Simulation summary

According to PBEsol, BaSr2Pd6Sn3 (C2/m) has a density of states within about 0.4 eV of the Fermi energy of 0.532 states/eV per atom, an isotropic shear modulus μ (Hill approximation) of 27.05 GPa, a Hill Young's modulus EH of 70.66 GPa, a max. Γ phonon freq. (computed cell) of 198.4 1/cm, an E_mix (ref. BaPd2Sn and SrPd2Sn, both R-3m) of 2.569 meV per atom and a VRH Poisson's ratio of 0.306.
At the rev-vdW-DF2 level, Zr5ScRu2Pt4 (I4mm) shows a density of states within about 0.4 eV of the Fermi energy of 0.723 states/eV per atom.